Calculated properties

We ran r2SCAN on orthorhombic Zr₆VZn₅ in Cmmm, orthorhombic and found that its resistivity times mean free path along worst axis is 43.2 ×10⁻¹⁶ Ω m².